First-principles data

* alpha-GeTe (R3m), Er on Ge's site, with the pure elements as reservoirs: hybrid DFT (HSE06) (remark: the guest's 4f shell is frozen; not checked against measurements) formation energy ΔE_f with the Fermi level at the center of the bandgap -2.89 eV, preferred defect charge q with the electron chemical potential at mid-gap 1 e, energy of formation for net charge +1 with the electron chemical potential at the VBM -3.25 eV
* (2×2)-O_fcc/Ir(111) at θ_O = 0.25, C atom (in CH3; bonded to 3 H, and to O of the surface) of reacted AlMeCl2 (split into AlCl2 (on Ir and O) and CH3 (on O)), at a coverage of 0.98/nm²: RPBE ΔSCF on r²SCAN+rVV10 geometries (remark: not checked against measurements; other products may be lower) core-level C 1s binding-energy shift (relative to C bonded to 3 H and Al in gaseous AlMeCl2, after adding the adsorbate-free surface's work function) 0.45 eV
* Al₃Os₂ (I4/mmm, tetragonal), Al interstitial (Alᵢ): DFT-PBEsol (remark: the same calculation in r2SCAN missed its lab check on diffusion in compounds; uses lower magnetic states in which it wasn't relaxed) in-plane migration energy E_m (⊥ c) 0.01 eV, basal-plane diffusion activation energy Q, E_f + E_m, stoichiometric composition at 300 °C 5.15 eV
* Si0.5Ge0.5(100)-(2×1), with one Cl on each dimer atom, etch step (*Ge)(*Si)SiCl2 + HCl(g) → (*Si)SiCl3 + *GeH (HCl breaking the Si-Ge back bond; once the site has reacted with 1 Cl2), 1.22 nm² cell: RPBE//r²SCAN+rVV10 (remark: r2SCAN+rVV10 missed its lab check on barriers; a lower path may exist; includes the strain of a crowded layer; one random arrangement of the alloy; other bonds change too) reverse barrier 1.23 eV
* an isolated pair of neutral V atoms, lowest electronic state found, spin-unrestricted: scalar-relativistic Hartree-Fock (remark: unlike r2SCAN's) N_α − N_β at R = 1.1 Å 2, N_α − N_β at R = 1.2 Å 2, N_α − N_β at R = 1.4 Å 0.00, N_α − N_β at R = 1.5 Å 0.00, N_α − N_β at R = 1.6 Å 0.00
* monolayer α-In₂Se₃ (tetrahedral side up) atop monolayer α-In₂Se₃ (tetrahedral side down) in the AbBcA BaCcB arrangement, -2% equibiaxial strain, bottom-up stacking notation, uppercase anions: rev-vdW-DF2 with spin-orbit coupling (remark: not checked against measurements; a layer's own planes slip at some shifts, so it may keep its form only by symmetry) zone-center VBM energy with the top-side vacuum level set to zero -5.017 eV, layer-resolved VBM weight (layer 1, numbered bottom to top) 58 %, layer-resolved VBM weight (layer 2, numbered bottom to top) 42 %, conduction band minimum at Γ relative to the top vacuum level -4.567 eV, layer 1 character of the conduction-band minimum (bottom layer = 1) 48 %, layer 2 character of the conduction-band minimum (bottom layer = 1) 52 %
* dication [Hf(C₆H₆O₇)(H₂O)₅]²⁺ in water, dodecahedral, singlet, ligand bound by 1 alcohol OH and 2 carboxyl O, protonated at carboxyl O and coordinated alcohol O; ligand, in any protonation state: citrate: ωB97M-V/SMD//B3LYP-D4 with 12 explicit outer waters total intrinsic atomic orbital (IAO) charge on the outer waters 0.75 e
* gas-phase Fe(CO)₂(NO) fragmentation yielding Fe(CO)(NO) and CO: PBE0-D3(BJ)//ωB97X-D3(BJ) (remark: not checked against measurements) BDE(0 K) 1.35 eV